Simulation summary

PET-MAD-S 1.6 (machine-learned potential) run on Ta2VSi6 [C222] finished: lowest zone-center optical phonon frequency (negative if imaginary) = 127.8 cm-1
SevenNet-0 (machine-learned potential) run on Ni2GeSi [Pmn2_1, No. 31] finished: lowest zone-center optical phonon frequency (negative if imaginary) = 91.67 cm-1